Simulation summary

Task: estimate the r2SCAN result for ordered Mg0.5Hg0.5S (No. 8).
Answer: formation enthalpy -0.92 eV/atom

Q: What does r2SCAN+SOC give for AlRh2Ta (No. 123)?
A: The formation enthalpy is -0.86 eV/atom.

Q: What does HSE06 give for ordered PbS0.2Se0.4Te0.4 (No. 71)?
A: The formation enthalpy is -0.51 eV/atom.

Q: What does PBEsol give for WSc (No. 129)?
A: The formation enthalpy is 0.10 eV/atom.

Q: What does MACE-MPA-0 (machine-learned potential) give for a free-standing 2D crystal of VHfS2Se2 (No. 12) (layer count 1) (remark: doubtful: it includes the strain energy of another functional's geometry)?
A: The formation enthalpy is -1.09 eV/atom.

Task: estimate the LDA result for AlAg8 (No. 139) (remark: doubtful: it includes the strain energy of another functional's geometry).
Answer: formation enthalpy -0.03 eV/atom

Q: What does r2SCAN give for Pt12Si3Ge (P-42m)?
A: The formation enthalpy is -0.45 eV/atom.

Q: What does r2SCAN give for orthorhombic perovskite YLaO3?
A: The formation enthalpy is -3.77 eV/atom.

Q: What does MS-PBEl give for ordered Ba1.5Ca0.5SrFeO6 (No. 81) (remark: doubtful: it includes the strain energy of another functional's geometry)?
A: The formation enthalpy is -2.00 eV/atom.

Task: estimate the HSE06 result for Pt3NiNb8 (No. 12).
Answer: formation enthalpy -0.41 eV/atom

Task: estimate the SevenNet-0+D3(BJ) (machine-learned potential) result for AgC4N3 (No. 46) (remark: doubtful: it relaxed to a cell whose proportions differ from the given one's by over 8%).
Answer: formation enthalpy 0.41 eV/atom

Task: estimate the PET-MAD-S 1.6 (machine-learned potential) result for ordered Sr0.5Ca0.5Pb2SnTe4 (No. 139).
Answer: formation enthalpy -0.82 eV/atom

Q: What does r2SCAN give for B2 TlLa?
A: The formation enthalpy is -0.54 eV/atom.

Q: What does PBEsol give for ScZrTi2P2 (I4mm)?
A: The formation enthalpy is -1.25 eV/atom.

Task: estimate the HSE06 result for HfCs2Br4ClI (No. 107).
Answer: formation enthalpy -1.88 eV/atom

Task: estimate the BEEF-vdW result for Mg5CaP4 (No. 164).
Answer: formation enthalpy -0.82 eV/atom